Task: estimate the LDA result for OsHBr6 in C2/m, no. 12 (under an applied pressure of 2 GPa).
Answer: highest spin moment of any atom 1.123 Bohr magnetons

Q: What does PET-OMat-S (machine-learned potential) give for Ag2HgSnSTe3 in Cm (at 2 GPa)?
A: The lowest optical phonon frequency at Γ (imaginary shown as negative) is 30.50 cm-1.

Task: estimate the DD-r²SCANH result for ScLu2TaO7 in Cmcm, no. 63.
Answer: calculated E_gap 5.38 eV

Q: What does HISS give for CoZnSi in P2_1/m, no. 11 (cell parameters taken from CoAlSi)?
A: The calculated E_gap is 0.00 eV.

Task: estimate the rVV10 result for ordered HfTe0.5Se0.5 in Imma, no. 74.
Answer: calculated E_gap 0.00 eV

Q: What does MACE-MPA-0 (machine-learned potential) give for ScAu5Si in P4/mmm, no. 123?
A: The G_H is 22.66 GPa, the VRH Young's modulus is 63.60 GPa, the single-crystal elastic constant C11 is 138.0 GPa, the single-crystal elastic constant C12 is 94.73 GPa, the single-crystal elastic constant C13 is 92.22 GPa and the single-crystal elastic constant C33 is 158.2 GPa.

Q: What does PBEsol give for GeSi6C7 in R3m, no. 160?
A: The B_0 is 217 GPa.

Q: What does vdW-DF3-opt2 give for CsAg2RhCl6 in R-3, no. 148?
A: The volume is 29.4 A^3/atom.